DFT results

[HSE03] Ti-Pd-Zn compound TiPd3Zn2 in P4/mmm, (101) surface plane, 11.0-Å-thick slab: net magnetization = 0.18 Bohr magnetons per atom
[MACE-MPA-0 (machine-learned potential)] Ca-Ag-Cu compound Ca2AgCu2 in C2/c: formation energy = -0.19 eV/atom
[r2SCAN+SOC] Ta-W compound Ta3W2 in I4/mmm, Mo at the W position (Mo_{W}), on 1 of 10 sublattice sites: electronic DOS in a window of about ±0.4 eV centered on the Fermi energy = 0.901 states/eV per atom
[r2SCAN+D3(BJ)-ATM] strontium hafnium platinum oxide Sr2HfPtO6 in C2/m, neutral O interstitial (O_{i}), relative to the pure elements, supercell of 30 atoms (remark: doubtful: it includes the strain energy of another functional's geometry): defect formation energy = 1.48 eV
[PBEsol+DMFT] strontium silver vanadium oxide SrAgVO4 in P21/m, neutral vanadium on the Sr site, 28 atoms per supercell: largest screened d-shell local moment in the paramagnetic phase = 1.870 Bohr magnetons, largest equal-time local magnetic moment of any d shell = 2.175 Bohr magnetons
[r2SCAN-L] CaGe2O5 in Pbam, In at the Ge position (In_{Ge}) (6-fold site), on 1 of 8 sublattice sites: cell spin magnetic moment = 1 Bohr magnetons, largest single-site spin moment (m_max) = 0.188 Bohr magnetons
[DFT-HSE06] hafnium titanium nitride HfTiN in P3m1, O at the N position (O_{N}), on 1 of 9 sublattice sites: electronic DOS in a window of about ±0.4 eV centered on the Fermi energy = 0.499 states/eV per atom
[DFT-r2SCAN] ZnFePO5 in P-1, Sb at the P position (Sb_{P}), on 1 of 4 sublattice sites: cell spin magnetic moment = 0.000 Bohr magnetons, largest single-site spin moment (m_max) = 3.962 Bohr magnetons
[PBEsol+DMFT] Ti6C2O in P42/mnm, (001) surface, 4.6 Å film: largest screened d-shell local moment in the paramagnetic phase = 0.219 Bohr magnetons, largest equal-time local magnetic moment of any d shell = 1.601 Bohr magnetons, effective mass enhancement = 1.256
[DFT-HSE06] BaPtAs2O8 in C2/m, neutral O vacancy defect (Vac_{O}) (site 3 of 3), relative to the pure elements, supercell of 36 atoms: defect formation energy = 2.32 eV
[DFT-PBEsol] yttrium zinc germanide YZnGe in P63/mmc: electronic DOS in a window of about ±0.4 eV centered on the Fermi energy = 0.246 states/eV per atom
[rVV10] HgTeCl in P-1, sheet, 3 layers: EA = 4.90 eV
[DFT-r2SCAN] orthorhombic Rb2AuBi intermetallic in Cmcm, K replacing Rb, 1 out of 16: a = 11.17 Å, length of lattice vector b = 7.992 Å, c-axis length = 7.095 Å, average bond length at the dopant site (15 nearest neighbors) = 4.104 Å, change in cell volume per atom = -0.726 %
[EV93] clinopyroxene MnGeO3(001), 7.7-Å-thick slab (remark: not the ground state): largest single-site spin moment (m_max) = 4.545 Bohr magnetons
[DFT-HSE06] Ta-Nb compound Ta4Nb3 in R-3m, (0001) surface plane, 6.6-Å-thick slab: theoretical Eg = 0.00 eV
[PET-OMat-S (machine-learned potential)] Ti3RhCo8 in P2/m: incompressibility = 180 GPa
[HISS] HfZrC2 in P-3m1, neutral Zr interstitial, 36-atom cell: electronic DOS in a window of about ±0.4 eV centered on the Fermi energy = 0.153 states/eV per atom
[DFT-r2SCAN] Hg2Zn4SeTe5 in P3m1, neutral Te vacancy defect (Vac_{Te}) (site 3 of 5), relative to the pure elements, supercell of 36 atoms (remark: doubtful: the cell, or its vacuum, may be too small for this result): defect formation energy = 1.89 eV
[DFT-HSE06] palladium rhodium selenide PdRhSe3 in R-3, Sc at the Rh position (Sc_{Rh}), on 1 of 6 sublattice sites: electronic DOS in a window of about ±0.4 eV centered on the Fermi energy = 0.434 states/eV per atom
[r2SCAN+SOC] Zr3MoZn2 in Cmmm: electronic DOS in a window of about ±0.4 eV centered on the Fermi energy = 0.769 states/eV per atom
[TASK] barium nickel oxide Ba6Ni5O15 in R32: largest single-site spin moment (m_max) = 1.648 Bohr magnetons
[r2SCAN+D3(BJ)] Ba5Sr5Mg2 in C2/m, neutral Ba vacancy (next to 4 Ba and 8 Sr), 36-atom cell: electronic DOS in a window of about ±0.4 eV centered on the Fermi energy = 1.312 states/eV per atom
[sX-LDA] cesium rubidium potassium antimonide Cs3RbK2Sb2 in P3m1, (11-20) surface plane, 15.4-Å-thick slab: EA = 2.30 eV
[DFT-HSE06] InAl7P2As6 in R3m, neutral Al vacancy defect (Vac_{Al}) (site 7 of 7), relative to the pure elements, supercell of 48 atoms (remark: doubtful: it includes the strain energy of another functional's geometry): defect formation energy = 5.13 eV
[MACE-MPA-0 (machine-learned potential)] Ti-Ir-Rh-In compound Ti3IrRhIn3 in P-6, neutral Ti vacancy defect (Vac_{Ti}), relative to the pure elements, supercell of 24 atoms: defect formation energy = 2.27 eV
[DFT-r2SCAN] Sc-Fe-Co compound Sc2FeCo3 in R-3m, Ni at the Fe position (Ni_{Fe}), on 1 of 4 sublattice sites: electronic DOS in a window of about ±0.4 eV centered on the Fermi energy = 0.754 states/eV per atom, spin polarization near the Fermi level = -45.01 %, cell spin magnetic moment = 18.5 Bohr magnetons, largest single-site spin moment (m_max) = 2.604 Bohr magnetons
[HSE03] niobium telluride NbTe4 in C2/c: theoretical occupied-unoccupied gap = 0.000 eV
[DFT (LDA)] Ru-Co-Ni compound RuCo2Ni in P-6m2, (11-20) surface plane, 7.7-Å-thick slab (remark: doubtful: it includes the strain energy of another functional's geometry): surface energy σ = 3.32 J/m²
[DFT-PBEsol] ZnIn2Se2S2 in Cmm2 (remark: doubtful): mean high-frequency relative permittivity = 7.348, mean long-wavelength refractive index = 2.711
[TASK] hexagonal diamond (C): hole effective mass (harmonic mean over directions) = 0.378 m0; vs observed: C (diamond, Fd-3m): hole mass 1.1 m_e (single crystal, 1e+16 carriers per cm³, 300 K, type IIb, p-type, optical)
[r2SCAN+SOC] La-Pt-Pd-In compound LaPtPdIn in P-6m2, (11-20) surface plane, 6.9-Å-thick slab: vacuum work function = 3.50 eV
[DFT-r2SCAN] Cs3Li2Br5 in Cm, S substituting for Br (3-fold site), 1 in 15: cell spin magnetic moment = 1 Bohr magnetons, largest single-site spin moment (m_max) = 0.623 Bohr magnetons